r²SCAN predicts that orthorhombic Ta₂PtAl [No. 71] has a R at λ = 450 nm of 55 %, a R at λ = 550 nm of 52 %, a R at λ = 633 nm of 57 % and a R at λ = 650 nm of 59 %.
r²SCAN predicts that CaIn3Sn2 [Cmmm] has an ε″ (interband, 0.5 eV) of 149, an ε″ (interband, 0.75 eV) of 114, an ε″ (interband, 1 eV) of 91, an ε″ (interband, 1.25 eV) of 67, an ε″ (interband, 1.5 eV) of 39 and an ε″ (interband, 2 eV) of 19.